Task: estimate the HSE06 result for InGa3Al3As7 [R3m].
Answer: calculated bandgap 1.1 eV

Task: estimate the DD-RSH-CAM result for Ag2ZnSiSe2S2 [Pc].
Answer: calculated bandgap 2.5 eV

Q: What does HSE06 give for SrAg2GaSn [Imm2]?
A: The calculated bandgap is 0.0 eV.

Q: What does PBEsol give for Ge2Sc [Fmmm]?
A: The calculated bandgap is 0.0 eV.
Experiment gives Ge2Sc (ZrSi2 type) a band gap of 0 eV (a metal, no gap).